Computed values

splitting of CH3OH* into CH3* + OH* on the mixed aluminum/cobalt-terminated CoAl(110) surface by rev-vdW-DF2 (remark: the program warned about an electronic state) → length of the breaking C-O bond in the transition state 2.25 angstrom, abs(ν_imag) at the TS, rigid slab 313 cm^-1, net Bader charge of the adsorbate at the transition state -0.60 e, E_ZPE(TS) − E_ZPE(IS) -0.16 eV
CH3OH* dissociation into CH3* and OH* on Mo(321) by rev-vdW-DF2 → length of the breaking C-O bond in the transition state 2.04 angstrom, abs(ν_imag) at the TS, rigid slab 444 cm^-1, net Bader charge of the adsorbate at the transition state -0.35 e, E_ZPE(TS) − E_ZPE(IS) -0.14 eV
reaction HCOOH* → HCO* + OH* on Ru(0001) precovered with 1.9 (Cp) per nm², supercell area of 1.59 nm² by rev-vdW-DF2 (remark: a reactant or product has no intact minimum) → length of the breaking C-O bond in the transition state 1.89 angstrom, abs(ν_imag) at the TS, rigid slab 279 cm^-1, net Bader charge of the adsorbate at the transition state -0.82 e, E_ZPE(TS) − E_ZPE(IS) -0.03 eV
*CH3O → *CH3 + *O on Al3Ti(110) (Al-terminated) by rev-vdW-DF2 → length of the breaking C-O bond in the transition state 2.12 angstrom, abs(ν_imag) at the TS, rigid slab 413 cm^-1, net Bader charge of the adsorbate at the transition state -1.42 e, E_ZPE(TS) − E_ZPE(IS) -0.14 eV
decomposition of CH2C(O)CHCC* to CH2CCHCC* and O* on the Sc/Si-terminated (010) surface of ScSi indexed with c < a < b by rev-vdW-DF2 → length of the breaking C-O bond in the transition state 1.80 angstrom, abs(ν_imag) at the TS, rigid slab 417 cm^-1, net Bader charge of the adsorbate at the transition state -4.02 e, E_ZPE(TS) − E_ZPE(IS) -0.10 eV
surface reaction CHCO_ads → CHC_ads + O_ads on single-crystal Ni(111) by rev-vdW-DF2 → length of the breaking C-O bond in the transition state 1.85 angstrom, abs(ν_imag) at the TS, rigid slab 474 cm^-1, net Bader charge of the adsorbate at the transition state -1.17 e, E_ZPE(TS) − E_ZPE(IS) -0.04 eV
the reaction CCHCHCO* → CCHCHC* + O* on Rh(111) by rev-vdW-DF2 → length of the breaking C-O bond in the transition state 1.89 angstrom, abs(ν_imag) at the TS, rigid slab 489 cm^-1, net Bader charge of the adsorbate at the transition state -1.01 e, E_ZPE(TS) − E_ZPE(IS) -0.07 eV
bond-breaking step that turns adsorbed CH3O into adsorbed CH3 plus oxygen adatom on Ni/Si-terminated NiSi(111) by rev-vdW-DF2 → length of the breaking C-O bond in the transition state 2.21 angstrom, abs(ν_imag) at the TS, rigid slab 296 cm^-1, net Bader charge of the adsorbate at the transition state -1.34 e, E_ZPE(TS) − E_ZPE(IS) -0.14 eV
*CO2 → *CO + *O on CoSi2(111) (Si-terminated) by rev-vdW-DF2 (remark: the barrier may be too low, as DFT didn't follow the whole path) → length of the breaking C-O bond in the transition state 1.75 angstrom, abs(ν_imag) at the TS, rigid slab 142 cm^-1, net Bader charge of the adsorbate at the transition state -1.51 e, E_ZPE(TS) − E_ZPE(IS) -0.06 eV
the reaction CH2CO* → CH2C* + O* on Ir(211) by rev-vdW-DF2 → length of the breaking C-O bond in the transition state 1.83 angstrom, abs(ν_imag) at the TS, rigid slab 463 cm^-1, net Bader charge of the adsorbate at the transition state -0.86 e, E_ZPE(TS) − E_ZPE(IS) -0.01 eV
the reaction CH3C(N)CH2O* → CH3C(CH2)N* + O* on Cu(111) by rev-vdW-DF2 → length of the breaking C-O bond in the transition state 2.17 angstrom, abs(ν_imag) at the TS, rigid slab 287 cm^-1, net Bader charge of the adsorbate at the transition state -1.33 e, E_ZPE(TS) − E_ZPE(IS) -0.06 eV
the reaction CH2C(O)O* → CH2CO* + O* on Pt(111) by rev-vdW-DF2 → length of the breaking C-O bond in the transition state 1.82 angstrom, abs(ν_imag) at the TS, rigid slab 332 cm^-1, net Bader charge of the adsorbate at the transition state -0.55 e, E_ZPE(TS) − E_ZPE(IS) -0.07 eV
splitting of chemisorbed HCHO into adsorbed CH2 and an oxygen adatom on Si-terminated C54-type TiSi2(111) by rev-vdW-DF2 → length of the breaking C-O bond in the transition state 2.01 angstrom, abs(ν_imag) at the TS, rigid slab 426 cm^-1, net Bader charge of the adsorbate at the transition state -1.80 e, E_ZPE(TS) − E_ZPE(IS) -0.07 eV